DFT results

Formula	Symmetry	Case	Theory	Result	experiment
Ba2ZrSnO6	Fm-3m	-	DFT (r2SCAN)	unit-cell edge length a 8.337 angstrom; crystal density 6.655 g cm⁻³; mean nearest-neighbour distance 2.251 angstrom	-
Ti₂YN₃	I4/mmm, #139	at 6 GPa	DFT (r2SCAN)	unit-cell edge length a 3.164 angstrom; c-axis length 13.18 angstrom; crystal density 5.707 g cm⁻³; mean nearest-neighbour distance 2.075 angstrom; smallest first-neighbour distance of yttrium 2.237 angstrom; longest Y bond length in the first coordination shell 2.324 angstrom	-
NiRhCaSi₂	I4̄m2, #119	+1.2% uniaxial strain along [110]	DFT (r2SCAN)	unit-cell edge length a 4.006 angstrom; c-axis length 9.926 angstrom; crystal density 5.377 g cm⁻³; mean nearest-neighbour distance 2.496 angstrom; smallest first-neighbour distance of nickel 2.351 angstrom; longest Ni bond length in the first coordination shell 2.351 angstrom	-
ZnBeTe₂	Pmn2₁, #31	+1.2% uniaxial strain along [001]	DFT (r2SCAN)	unit-cell edge length a 4.139 angstrom; b lattice parameter 8.307 angstrom; c-axis length 5.953 angstrom; crystal density 5.348 g cm⁻³; mean nearest-neighbour distance 2.497 angstrom; smallest first-neighbour distance of beryllium 2.449 angstrom	-
Pt₅Se₆Te₄	P3m1, #156	at 1 GPa	r2SCAN+D3(BJ)	unit-cell edge length a 3.870 angstrom; c-axis length 25.02 angstrom; crystal density 10.02 g cm⁻³; mean nearest-neighbour distance 2.582 angstrom; smallest first-neighbour distance of selenium 2.548 angstrom; longest Se bond length in the first coordination shell 2.570 angstrom	-
AgLi₃Cl₄	R3m, #160	+1% biaxial strain in the (0001) plane	DFT (r2SCAN)	unit-cell edge length a 3.952 angstrom; c-axis length 39.23 angstrom; crystal density 2.539 g cm⁻³; mean nearest-neighbour distance 2.384 angstrom; smallest first-neighbour distance of lithium 2.354 angstrom; longest Li bond length in the first coordination shell 2.406 angstrom	-
Zr₃MgN	Pmmm, #47	-3.6% biaxial strain in the (100) plane	DFT (r2SCAN)	unit-cell edge length a 3.392 angstrom; b lattice parameter 4.267 angstrom; c-axis length 6.257 angstrom; crystal density 5.721 g cm⁻³; mean nearest-neighbour distance 2.383 angstrom; smallest first-neighbour distance of zirconium 2.133 angstrom	-
Mo₃NbSe₇Te	P3m1, #156	at 4.5 GPa	r2SCAN+D3(BJ)	unit-cell edge length a 3.320 angstrom; c-axis length 24.91 angstrom; crystal density 7.410 g cm⁻³; mean nearest-neighbour distance 2.540 angstrom; average of the 6 shortest interatomic distances from the Nb site 2.558 angstrom	-
TlSbTeO₆	P312, #149	-1% biaxial strain in the (0001) plane	DFT (r2SCAN)	unit-cell edge length a 5.208 angstrom; c-axis length 6.340 angstrom; crystal density 6.129 g cm⁻³; mean nearest-neighbour distance 2.046 angstrom; smallest first-neighbour distance of tellurium 1.937 angstrom; longest Te bond length in the first coordination shell 1.937 angstrom	-
Ga₂AsSb	P3m1, #156	-1.2% uniaxial strain along [11-20]	DFT (r2SCAN)	unit-cell edge length a 4.167 angstrom; c-axis length 13.75 angstrom; crystal density 5.443 g cm⁻³; mean nearest-neighbour distance 2.519 angstrom; smallest first-neighbour distance of gallium 2.460 angstrom; longest Ga bond length in the first coordination shell 2.665 angstrom	-
Zn3Al	I4/mmm	-	DFT (r2SCAN)	unit-cell edge length a 3.893 angstrom; c-axis length 7.852 angstrom; crystal density 6.226 g cm⁻³; mean nearest-neighbour distance 2.753 angstrom	-
Sr₃BaO₄	Pm3̄m, #221	-	hybrid DFT (HSE06)	unit-cell edge length a 5.264 angstrom; crystal density 5.286 g cm⁻³; mean nearest-neighbour distance 2.632 angstrom; smallest first-neighbour distance of strontium 2.632 angstrom; longest Sr bond length in the first coordination shell 2.632 angstrom	-
CCl₄	I4̄2m, #121	-	HSE06+D3	unit-cell edge length a 5.592 angstrom; c-axis length 9.029 angstrom; crystal density 1.809 g cm⁻³; mean nearest-neighbour distance 1.757 angstrom	-
In₂ZnLaMg	I4mm, #107	-	DFT (r2SCAN)	unit-cell edge length a 4.531 angstrom; c-axis length 11.86 angstrom; crystal density 6.250 g cm⁻³; mean nearest-neighbour distance 2.813 angstrom	-
CoMn	Pmma, #51	at 2 GPa	DFT (r2SCAN)	unit-cell edge length a 3.883 angstrom; b lattice parameter 2.407 angstrom; c-axis length 4.277 angstrom; crystal density 9.458 g cm⁻³; mean nearest-neighbour distance 2.388 angstrom; smallest first-neighbour distance of manganese 2.386 angstrom	-
SnGe2	I41/amd	-	DFT (r2SCAN)	unit-cell edge length a 4.226 angstrom; c-axis length 18.01 angstrom; crystal density 5.450 g cm⁻³; mean nearest-neighbour distance 2.554 angstrom	-
YIn2Al	P4/mmm	-	DFT (r2SCAN)	unit-cell edge length a 4.478 angstrom; c-axis length 4.543 angstrom; crystal density 6.298 g cm⁻³; mean nearest-neighbour distance 3.166 angstrom	-
alpha-rhombohedral B	-	-	DFT (r2SCAN)	unit-cell edge length a 4.899 angstrom; c-axis length 12.51 angstrom; crystal density 2.485 g cm⁻³; mean nearest-neighbour distance 1.720 angstrom	a = 4.91, c = 12.57 Å (α-rhombohedral); B (phase not stated): density 2.34 g/cm³ (at STP)
Fe₂O₃	R3̄c, #167	-	DFT (r2SCAN)	unit-cell edge length a 4.778 angstrom; c-axis length 13.11 angstrom; crystal density 6.136 g cm⁻³; mean nearest-neighbour distance 1.889 angstrom; mean separation ⟨d⟩ between iron and its 6 closest neighbors 1.919 angstrom	a = 5.038, c = 13.78 Å (α (hematite), powder, X-ray diffraction), density 5.26 g/cm³ (hematite, specific gravity)
Ag₅Sr	P6/mmm, #191	-3% biaxial strain in the (11-20) plane	DFT (r2SCAN)	unit-cell edge length a 5.619 angstrom; c-axis length 4.488 angstrom; crystal density 8.214 g cm⁻³; mean nearest-neighbour distance 2.841 angstrom; smallest first-neighbour distance of silver 2.751 angstrom; longest Ag bond length in the first coordination shell 2.955 angstrom	unstrained Ag5Sr (hexagonal, P6/mmm): a = 5.67, c = 4.62 Å (x-ray diffraction), density 8.16 g/cm³
SnGe	P3m1, #156	-	DFT (r2SCAN)	unit-cell edge length a 4.320 angstrom; c-axis length 14.25 angstrom; crystal density 5.517 g cm⁻³; mean nearest-neighbour distance 2.608 angstrom; smallest first-neighbour distance of germanium 2.478 angstrom; longest Ge bond length in the first coordination shell 2.664 angstrom	-
GaAlIn₂As₂Sb₂	Pm, #6	+1.5% biaxial strain in the (001) plane	DFT (r2SCAN)	unit-cell edge length a 6.206 angstrom; b lattice parameter 4.387 angstrom; c-axis length 8.598 angstrom; crystal density 5.105 g cm⁻³; mean nearest-neighbour distance 2.593 angstrom; smallest first-neighbour distance of indium 2.673 angstrom	-
PbAuNaSe₂	P2/c, #13	-	DFT (r2SCAN)	unit-cell edge length a 7.325 angstrom; b lattice parameter 4.898 angstrom; c-axis length 7.859 angstrom; crystal density 7.028 g cm⁻³; mean nearest-neighbour distance 2.642 angstrom; ∠(a, c) of the conventional cell 101.3 °	-
AlGa₃N₃As	Cm, #8	-	DFT (r2SCAN)	unit-cell edge length a 11.14 angstrom; b lattice parameter 3.365 angstrom; c-axis length 5.851 angstrom; crystal density 5.437 g cm⁻³; mean nearest-neighbour distance 2.006 angstrom; ∠(a, c) of the conventional cell 100.4 °	-